r²SCAN run on Nb2VRh (space group P42/mmc) finished: free-carrier plasma energy without interband screening = 3.38 eV, minimum unscreened ħω_p over polarizations = 2.67 eV, position of the lowest plasmon resonance = 10.56 eV, negative of the ratio of the real to the imaginary part of the permittivity at 633 nm = 0.17, solar absorptivity of the opaque material = 32 %, light transmittance τv of a 10 nm layer = 12 %
r²SCAN run on cubic Laves phase LaRh2 finished: free-carrier plasma energy without interband screening = 3.65 eV, position of the lowest plasmon resonance = 10.17 eV, negative of the ratio of the real to the imaginary part of the permittivity at 633 nm = 0.46, solar absorptivity of the opaque material = 37 %, light transmittance τv of a 10 nm layer = 22 %, mean imaginary dielectric constant ε₂ due to interband transitions at wavelengths of 800 to 2500 nm = 53
r²SCAN run on Sc2Ni4AlSi3 (space group P-4m2) finished: free-carrier plasma energy without interband screening = 4.73 eV, minimum unscreened ħω_p over polarizations = 4.07 eV, position of the lowest plasmon resonance = 17.89 eV, negative of the ratio of the real to the imaginary part of the permittivity at 633 nm = 0.04, solar absorptivity of the opaque material = 41 %, light transmittance τv of a 10 nm layer = 35 %
r²SCAN run on Y5GeSe4 (space group Immm) finished: free-carrier plasma energy without interband screening = 4.57 eV, minimum unscreened ħω_p over polarizations = 4.03 eV, position of the lowest plasmon resonance = 1.68 eV, energy width of the transparent range above the plasmon = 0.00 eV, solar absorptivity of the opaque material = 51 %, light transmittance τv of a 10 nm layer = 57 %
r²SCAN run on ordered BaIn1.5Ga2.5 (space group P-4m2) finished: free-carrier plasma energy without interband screening = 4.25 eV, minimum unscreened ħω_p over polarizations = 2.60 eV, position of the lowest plasmon resonance = 11.29 eV, negative of the ratio of the real to the imaginary part of the permittivity at 633 nm = 0.06, solar absorptivity of the opaque material = 37 %, light transmittance τv of a 10 nm layer = 18 %
r²SCAN run on MnFe2 (space group I41/amd) finished: free-carrier plasma energy without interband screening = 2.42 eV, minimum unscreened ħω_p over polarizations = 1.51 eV, position of the lowest plasmon resonance = 11.25 eV, negative of the ratio of the real to the imaginary part of the permittivity at 633 nm = 0.28, solar absorptivity of the opaque material = 36 %, light transmittance τv of a 10 nm layer = 20 %
r²SCAN run on Ag3Sn (space group P-6m2) finished: free-carrier plasma energy without interband screening = 8.68 eV, minimum unscreened ħω_p over polarizations = 7.74 eV, position of the lowest plasmon resonance = 9.43 eV, negative of the ratio of the real to the imaginary part of the permittivity at 633 nm = 2.3, solar absorptivity of the opaque material = 15 %, light transmittance τv of a 10 nm layer = 31 %
r²SCAN run on ScCu8In3 (space group R3m) finished: free-carrier plasma energy without interband screening = 3.89 eV, minimum unscreened ħω_p over polarizations = 3.61 eV, position of the lowest plasmon resonance = 12.94 eV, negative of the ratio of the real to the imaginary part of the permittivity at 633 nm = 0.54, solar absorptivity of the opaque material = 32 %, light transmittance τv of a 10 nm layer = 20 %
r²SCAN run on MoPd2Au (space group R3m) finished: free-carrier plasma energy without interband screening = 6.06 eV, minimum unscreened ħω_p over polarizations = 4.66 eV, position of the lowest plasmon resonance = 10.00 eV, negative of the ratio of the real to the imaginary part of the permittivity at 633 nm = 0.20, solar absorptivity of the opaque material = 34 %, light transmittance τv of a 10 nm layer = 20 %
r²SCAN run on AgAuSn2 (space group R3m) finished: free-carrier plasma energy without interband screening = 7.04 eV, minimum unscreened ħω_p over polarizations = 6.85 eV, position of the lowest plasmon resonance = 11.67 eV, negative of the ratio of the real to the imaginary part of the permittivity at 633 nm = 1.6, solar absorptivity of the opaque material = 22 %, light transmittance τv of a 10 nm layer = 25 %
r²SCAN run on Ba2Pt4Ga3Sn (space group P-4m2) finished: free-carrier plasma energy without interband screening = 4.22 eV, minimum unscreened ħω_p over polarizations = 2.27 eV, position of the lowest plasmon resonance = 11.87 eV, negative of the ratio of the real to the imaginary part of the permittivity at 633 nm = 0.69, solar absorptivity of the opaque material = 36 %, light transmittance τv of a 10 nm layer = 34 %
r²SCAN run on BaSc2Pd9 (space group R-3m) finished: free-carrier plasma energy without interband screening = 2.94 eV, minimum unscreened ħω_p over polarizations = 2.16 eV, position of the lowest plasmon resonance = 8.49 eV, negative of the ratio of the real to the imaginary part of the permittivity at 633 nm = 0.23, solar absorptivity of the opaque material = 40 %, light transmittance τv of a 10 nm layer = 23 %
r²SCAN run on MnPtAu2 (space group P4/mmm) finished: free-carrier plasma energy without interband screening = 4.53 eV, minimum unscreened ħω_p over polarizations = 3.87 eV, position of the lowest plasmon resonance = 21.72 eV, negative of the ratio of the real to the imaginary part of the permittivity at 633 nm = 0.38, solar absorptivity of the opaque material = 36 %, light transmittance τv of a 10 nm layer = 18 %
r²SCAN run on Ho2In (space group P63/mmc) finished: free-carrier plasma energy without interband screening = 2.97 eV, minimum unscreened ħω_p over polarizations = 2.67 eV, position of the lowest plasmon resonance = 13.16 eV, negative of the ratio of the real to the imaginary part of the permittivity at 633 nm = 0.08, solar absorptivity of the opaque material = 47 %, light transmittance τv of a 10 nm layer = 32 %
r²SCAN run on Zr2PdZn2 (space group P4/mbm) finished: free-carrier plasma energy without interband screening = 3.34 eV, minimum unscreened ħω_p over polarizations = 2.37 eV, position of the lowest plasmon resonance = 14.50 eV, negative of the ratio of the real to the imaginary part of the permittivity at 633 nm = 0.13, solar absorptivity of the opaque material = 44 %, light transmittance τv of a 10 nm layer = 27 %
r²SCAN run on Pd15Sn4Sb (space group P4/mmm) finished: free-carrier plasma energy without interband screening = 2.33 eV, minimum unscreened ħω_p over polarizations = 1.91 eV, position of the lowest plasmon resonance = 21.23 eV, negative of the ratio of the real to the imaginary part of the permittivity at 633 nm = 0.29, solar absorptivity of the opaque material = 35 %, light transmittance τv of a 10 nm layer = 15 %
r²SCAN run on Mo2C (molybdenum hemicarbide) (space group R-3m) finished: free-carrier plasma energy without interband screening = 6.12 eV, minimum unscreened ħω_p over polarizations = 5.38 eV, negative of the ratio of the real to the imaginary part of the permittivity at 633 nm = 0.02, solar absorptivity of the opaque material = 41 %, light transmittance τv of a 10 nm layer = 26 %, bandwidth of hyperbolic dispersion = 0.00 eV
r²SCAN run on Ba6ZnIn5 (space group Cmmm) finished: free-carrier plasma energy without interband screening = 3.50 eV, minimum unscreened ħω_p over polarizations = 3.35 eV, position of the lowest plasmon resonance = 9.43 eV, negative of the ratio of the real to the imaginary part of the permittivity at 633 nm = 0.59, solar absorptivity of the opaque material = 37 %, light transmittance τv of a 10 nm layer = 34 %
r²SCAN run on Hf2Rh2Sn (space group P4/mbm) finished: free-carrier plasma energy without interband screening = 3.29 eV, minimum unscreened ħω_p over polarizations = 2.66 eV, position of the lowest plasmon resonance = 15.92 eV, solar absorptivity of the opaque material = 42 %, light transmittance τv of a 10 nm layer = 24 %, bandwidth of hyperbolic dispersion = 0.00 eV
r²SCAN run on Ca2Pd5Al2Sn (space group P4/mbm) finished: free-carrier plasma energy without interband screening = 4.20 eV, minimum unscreened ħω_p over polarizations = 3.65 eV, position of the lowest plasmon resonance = 10.32 eV, negative of the ratio of the real to the imaginary part of the permittivity at 633 nm = 0.71, solar absorptivity of the opaque material = 36 %, light transmittance τv of a 10 nm layer = 36 %
r²SCAN run on Sr2CuAu3Ge4 (space group P-4m2) finished: free-carrier plasma energy without interband screening = 5.13 eV, minimum unscreened ħω_p over polarizations = 4.37 eV, position of the lowest plasmon resonance = 13.07 eV, negative of the ratio of the real to the imaginary part of the permittivity at 633 nm = 0.68, solar absorptivity of the opaque material = 38 %, light transmittance τv of a 10 nm layer = 45 %
r²SCAN run on Sr2Pt3Al9 (space group Cmcm) finished: free-carrier plasma energy without interband screening = 3.04 eV, minimum unscreened ħω_p over polarizations = 2.09 eV, position of the lowest plasmon resonance = 15.63 eV, solar absorptivity of the opaque material = 50 %, light transmittance τv of a 10 nm layer = 15 %, bandwidth of hyperbolic dispersion = 0.00 eV
r²SCAN run on LaPdBN (space group P4/nmm) finished: free-carrier plasma energy without interband screening = 4.67 eV, minimum unscreened ħω_p over polarizations = 4.48 eV, position of the lowest plasmon resonance = 12.78 eV, negative of the ratio of the real to the imaginary part of the permittivity at 633 nm = 0.20, solar absorptivity of the opaque material = 49 %, light transmittance τv of a 10 nm layer = 63 %
r²SCAN run on Lu2Ni2In (space group Cmmm) finished: free-carrier plasma energy without interband screening = 4.77 eV, minimum unscreened ħω_p over polarizations = 2.90 eV, position of the lowest plasmon resonance = 12.83 eV, negative of the ratio of the real to the imaginary part of the permittivity at 633 nm = 0.39, solar absorptivity of the opaque material = 39 %, light transmittance τv of a 10 nm layer = 31 %
r²SCAN run on L12 HfPt3 (space group Pm-3m) finished: free-carrier plasma energy without interband screening = 2.32 eV, position of the lowest plasmon resonance = 13.57 eV, interband absorption edge = 0.86 eV, solar absorptivity of the opaque material = 45 %, light transmittance τv of a 10 nm layer = 15 %, mean imaginary dielectric constant ε₂ due to interband transitions at wavelengths of 800 to 2500 nm = 8.0
r²SCAN run on Sc6As3SeS2 (space group C2/m) finished: free-carrier plasma energy without interband screening = 4.46 eV, minimum unscreened ħω_p over polarizations = 4.18 eV, position of the lowest plasmon resonance = 1.44 eV, energy width of the transparent range above the plasmon = 0.00 eV, solar absorptivity of the opaque material = 56 %, light transmittance τv of a 10 nm layer = 53 %
r²SCAN run on PdGa6 (space group Cmcm) finished: free-carrier plasma energy without interband screening = 5.95 eV, minimum unscreened ħω_p over polarizations = 4.89 eV, position of the lowest plasmon resonance = 14.31 eV, negative of the ratio of the real to the imaginary part of the permittivity at 633 nm = 0.80, solar absorptivity of the opaque material = 23 %, light transmittance τv of a 10 nm layer = 12 %
r²SCAN run on Y2Zn5Ga (space group Cmcm) finished: free-carrier plasma energy without interband screening = 3.28 eV, minimum unscreened ħω_p over polarizations = 2.60 eV, position of the lowest plasmon resonance = 13.53 eV, negative of the ratio of the real to the imaginary part of the permittivity at 633 nm = 0.45, solar absorptivity of the opaque material = 40 %, light transmittance τv of a 10 nm layer = 31 %
r²SCAN run on Ca2Rh2GeSi (space group P4mm) finished: free-carrier plasma energy without interband screening = 3.73 eV, minimum unscreened ħω_p over polarizations = 3.58 eV, position of the lowest plasmon resonance = 14.21 eV, solar absorptivity of the opaque material = 50 %, light transmittance τv of a 10 nm layer = 29 %, bandwidth of hyperbolic dispersion = 0.00 eV
r²SCAN run on SrCaCu3 (space group Cmcm) finished: free-carrier plasma energy without interband screening = 4.63 eV, minimum unscreened ħω_p over polarizations = 4.04 eV, position of the lowest plasmon resonance = 7.23 eV, negative of the ratio of the real to the imaginary part of the permittivity at 633 nm = 0.62, solar absorptivity of the opaque material = 36 %, light transmittance τv of a 10 nm layer = 41 %
r²SCAN run on Ti2VNi12Al (space group P-6m2) finished: free-carrier plasma energy without interband screening = 1.63 eV, minimum unscreened ħω_p over polarizations = 1.50 eV, position of the lowest plasmon resonance = 13.32 eV, negative of the ratio of the real to the imaginary part of the permittivity at 633 nm = 0.06, solar absorptivity of the opaque material = 35 %, light transmittance τv of a 10 nm layer = 11 %
r²SCAN run on ZrCuAl (space group Imm2) finished: free-carrier plasma energy without interband screening = 3.63 eV, minimum unscreened ħω_p over polarizations = 2.93 eV, position of the lowest plasmon resonance = 15.33 eV, solar absorptivity of the opaque material = 47 %, light transmittance τv of a 10 nm layer = 31 %, bandwidth of hyperbolic dispersion = 0.00 eV